Simulation summary

FeTeS in Pmn2₁, +6.75% shear strain between [001] and [100]; HSE06; computed energy gap: 1.37 eV
PTaO₄ in Cmmm, +1% uniaxial strain along [010]; HSE06; computed energy gap: 0.00 eV
BiAsSe2Te, sheet; r2SCAN; computed energy gap: 1.14 eV
PtPdSi₂ (platinum palladium silicide) in Pmc2₁, -2% uniaxial strain along [001]; r2SCAN; computed energy gap: 0.00 eV